First-principles data

- CN|Si1Ge2Si1|H at +0.5% strain with 4×10¹² electrons per cm²: VASP (PBE, rigid bands) ΔEg (Stark) -64 meV, gate voltage -2.70 V, gate-stack CET 1.95 nm